Calculations on the reaction Pt(CH3)3Cp(g) + 2 SiH3Cl(g) → PtSi(s) + CpH(g) + SiCl2(g) + 3/2 C2H4(g) + 4 H2(g) with ωB97M-V with measured sublimation enthalpies and rev-vdW-DF2's formation energy of the solid (remark: this method missed its lab check) yield a 298 K reaction enthalpy of -0.60 eV.

With optB88-vdW//rev-vdW-DF2, we obtain for the hydrogen adatom on the (0001) face of ruthenium with a pre-existing adlayer of 1.9 2,4-pentanedionate ligands per nm² (1.59 nm² cell, acac: acetylacetonate) (remark: the same calculation in rev-vdW-DF2 missed its lab check on clean surfaces) a formation energy referenced to gas-phase H2 of -0.53 eV.

With LAK on r2SCAN geometries, we obtain for an O atom (bonded to 2 In, 1 Ga and 1 Zn at 1.85 to 2.30 Å) in low-density non-crystalline InGaZnO4 (mass density 5.53 g/cm³) (melt-quench model no. 8, without defects) (remark: such values missed their lab check; a learned potential made the glass) a C_Q (e²qQ/h) of ¹⁷O of 3.38 MHz.

Calculations on a Ru-on-Hf substitution (Ru(Hf)) in HfO2 (hafnium oxide) (Pca21) with r2SCAN with HSE06 band edges (remark: not converged with the cell's size; less sure for a partly filled d or f shell; a charge may not be stable; the carriers may be the host's own; the host's gap may be too narrow) yield a trap level Et − Ev (4+/3+) of 0.24 eV and a trap depth Ec − Et (4+/3+) of 5.85 eV.